Calculated properties

[vdW-DF-cx] TaVN2 [P321]: DOS within ~0.4 eV of EF = 0.234 states/eV per atom
[DFT-LDA] NbW2Mo [P2/m], Hf substituting for Nb, under +1% of biaxial strain in the (001) plane (on the ordered crystal's own axes), 25% Hf: DOS within ~0.4 eV of EF = 0.489 states/eV per atom
[PBE+D3(BJ)] VMoS2Se2 [P-6m2, #187], W at the Mo position, at a (0001) biaxial strain of +2.4% (ordered structure's axes), site fraction 1/4: DOS within ~0.4 eV of EF = 0.234 states/eV per atom, spin polarization near the Fermi level = -15.47 %, total spin moment per cell = 3.608 μB, largest single-site spin moment (m_max) = 0.846 μB
[DFT (PBEsol)] Au3Zn [P-6m2, #187]: DOS within ~0.4 eV of EF = 0.308 states/eV per atom
[DFT (r2SCAN)] MgAg2Cd [Fm-3m], neutral Cd-on-Mg antisite, 32-atom cell: DOS within ~0.4 eV of EF = 0.267 states/eV per atom
[PW91] Nb2WCN2 [P3m1, #156], S at the N position (next to 6 Nb), substitution level 1/8: DOS within ~0.4 eV of EF = 0.149 states/eV per atom
[DFT (PBEsol)] TiMo7N8 [P3m1, #156]: DOS within ~0.4 eV of EF = 0.449 states/eV per atom
[RPBE] VZrTiN3 [P3m1, #156], C at the N position (next to 3 Ti and 3 V), substitution level 1/12: DOS within ~0.4 eV of EF = 0.452 states/eV per atom
[DFT (PBE)] ordered Ba0.5Sr0.5NbO3 [I4/mmm, #139]: DOS within ~0.4 eV of EF = 0.254 states/eV per atom
[DFT (r2SCAN)] B19 TiPt [Pmma]: DOS within ~0.4 eV of EF = 0.881 states/eV per atom
[DFT (PBE)] AuCuSn2 [P-3m1, #164]: DOS within ~0.4 eV of EF = 0.343 states/eV per atom
[DFT (PBEsol)] C15 TiCo2 [Fd-3m, #227]: DOS within ~0.4 eV of EF = 1.390 states/eV per atom
[revPBE] VWN2 [Pmm2], Nb substituting for V, 1 in 8: DOS within ~0.4 eV of EF = 0.443 states/eV per atom
[DFT (PBEsol)] LaHg2 [P6/mmm, #191], at a (0001) biaxial strain of -1%: DOS within ~0.4 eV of EF = 0.717 states/eV per atom
[DFT (PBEsol)] PbCdTe2 [R-3m, #166], neutral Pb antisite on the Cd site, cell size N_atoms = 28: DOS within ~0.4 eV of EF = 0.147 states/eV per atom
[rev-vdW-DF2] C15 CsBi2 (remark: doubtful): DOS within ~0.4 eV of EF = 0.354 states/eV per atom
[DFT (PBE)] monostrontium ruthenate (SrRuO3) [Cmcm, #63], N at the O position (5-fold site), N doping level: 16.7%: DOS within ~0.4 eV of EF = 0.593 states/eV per atom
[PBE+D3(BJ)] HgIn2 [I4/mmm, #139]: DOS within ~0.4 eV of EF = 0.429 states/eV per atom
[DFT (r2SCAN)] HfTaN2 [P-6m2]: DOS within ~0.4 eV of EF = 0.332 states/eV per atom
[DFT (PBEsol)] LaIr2 [Fd-3m], Ca substituting for La, 1 in 8: DOS within ~0.4 eV of EF = 0.707 states/eV per atom
[PBE+D3(BJ)] ZrMoS4 [P-6m2, #187]: DOS within ~0.4 eV of EF = 0.185 states/eV per atom
[DFT-LDA] TaWS4 [P-6m2]: DOS within ~0.4 eV of EF = 0.331 states/eV per atom
[DFT (PBE)] Cu2Al3 [R-3m, #166], Au at the Cu position, Au doping level: 25%: DOS within ~0.4 eV of EF = 0.307 states/eV per atom
[rSCAN] ordered W0.5Mo0.5Si2 [P2_1/m, #11]: DOS within ~0.4 eV of EF = 0.094 states/eV per atom